Calculated properties

Y2CF (P2/m) by DFT (r2SCAN) -> mean Bader charge (Y) 1.63 e, mean Bader charge (C) -2.35 e, mean Bader charge (F) -0.91 e
C15H15ClN2O3 (P-1) by r2SCAN+rVV10 -> mean Bader charge (C) 0.36 e, mean Bader charge (H) 0.07 e, mean Bader charge (O) -1.22 e, mean Bader charge (N) -1.30 e, mean Bader charge (Cl) -0.23 e
Cs2MnPu2Se6 (C2/m) by r2SCAN+rVV10 -> mean Bader charge (Cs) 0.80 e, mean Bader charge (Mn) 1.21 e, mean Bader charge (Pu) 1.81 e, mean Bader charge (Se) -1.07 e
C8H34Al2N6O16P4 (P-1) by r2SCAN+rVV10 -> mean Bader charge (N) -1.20 e, mean Bader charge (H) 0.30 e, mean Bader charge (Al) 2.59 e, mean Bader charge (C) 0.23 e, mean Bader charge (P) 3.89 e, mean Bader charge (O) -1.60 e
RbAl(NH2)4 (P4/n) by r2SCAN+rVV10 -> mean Bader charge (Rb) 0.84 e, mean Bader charge (Al) 2.52 e, mean Bader charge (N) -1.57 e, mean Bader charge (H) 0.36 e
Sr2CuGaO3S (P4/nmm) by DFT (r2SCAN) -> mean Bader charge (Sr) 1.57 e, mean Bader charge (Cu) 0.43 e, mean Bader charge (Ga) 1.90 e, mean Bader charge (O) -1.43 e, mean Bader charge (S) -1.18 e
TiIrGe (Ima2) by DFT (r2SCAN) -> mean Bader charge (Ti) 1.47 e, mean Bader charge (Ir) -1.14 e, mean Bader charge (Ge) -0.33 e
Rb4MgCdSn2 (C2/m) by DFT (r2SCAN) -> mean Bader charge (Rb) 0.70 e, mean Bader charge (Mg) 1.10 e, mean Bader charge (Cd) -0.46 e, mean Bader charge (Sn) -1.72 e
Er3Ir3Ga8 (Immm) by DFT (r2SCAN) -> mean Bader charge (Er) 1.63 e, mean Bader charge (Ir) -1.29 e, mean Bader charge (Ga) -0.13 e
LiSrHg2F8 (P-1) by DFT (r2SCAN) -> mean Bader charge (Li) 0.93 e, mean Bader charge (Sr) 1.73 e, mean Bader charge (Hg) 1.47 e, mean Bader charge (F) -0.70 e
Rh3Si2 (P-3m1) by DFT (r2SCAN) -> mean Bader charge (Rh) -0.70 e, mean Bader charge (Si) 1.05 e
LiAg2CuCl4 (Pmn21) by DFT (r2SCAN) -> mean Bader charge (Li) 0.90 e, mean Bader charge (Ag) 0.58 e, mean Bader charge (Cu) 0.65 e, mean Bader charge (Cl) -0.68 e
CoZnGe (P4/nmm) by DFT (r2SCAN) -> mean Bader charge (Co) -0.20 e, mean Bader charge (Zn) 0.38 e, mean Bader charge (Ge) -0.19 e
ScRuIn3 (Pm-3m) by DFT (r2SCAN) -> mean Bader charge (Sc) 1.44 e, mean Bader charge (Ru) -1.05 e, mean Bader charge (In) -0.13 e
CuAg5Ga4 (C2/m) by DFT (r2SCAN) -> mean Bader charge (Cu) -0.11 e, mean Bader charge (Ag) -0.06 e, mean Bader charge (Ga) 0.10 e
PdGeS3 (Cmc21) by r2SCAN+rVV10 -> mean Bader charge (Pd) 0.42 e, mean Bader charge (Ge) 1.35 e, mean Bader charge (S) -0.59 e
Ca3AuSn3Ge2 (P-62m) by DFT (r2SCAN) -> mean Bader charge (Ca) 1.39 e, mean Bader charge (Au) -1.10 e, mean Bader charge (Sn) -0.19 e, mean Bader charge (Ge) -1.24 e
Ca2AlMoO6 (P21/c) by r2SCAN+U -> mean Bader charge (Ca) 1.60 e, mean Bader charge (Al) 2.60 e, mean Bader charge (Mo) 2.64 e, mean Bader charge (O) -1.41 e
KTl2AgCl4 (Imma) by r2SCAN+rVV10 -> mean Bader charge (K) 0.84 e, mean Bader charge (Tl) 0.72 e, mean Bader charge (Ag) 0.62 e, mean Bader charge (Cl) -0.72 e
CaLa4Au5 (P4/mmm) by DFT (r2SCAN) -> mean Bader charge (Ca) 1.39 e, mean Bader charge (La) 1.50 e, mean Bader charge (Au) -1.48 e
BaIrO3 (P63mc) by DFT (r2SCAN) -> mean Bader charge (Ba) 1.65 e, mean Bader charge (Ir) 1.57 e, mean Bader charge (O) -1.07 e
CaFe2Si2B (P4/mmm) by DFT (r2SCAN) -> mean Bader charge (Ca) 1.36 e, mean Bader charge (Fe) 0.02 e, mean Bader charge (Si) -0.40 e, mean Bader charge (B) -0.61 e
Fe2ZrGa (Pmma) by DFT (r2SCAN) -> mean Bader charge (Fe) -0.36 e, mean Bader charge (Zr) 1.39 e, mean Bader charge (Ga) -0.67 e
Rh18Zn11B8 (P4/mbm) by DFT (r2SCAN) -> mean Bader charge (Rh) -0.38 e, mean Bader charge (Zn) 0.53 e, mean Bader charge (B) 0.12 e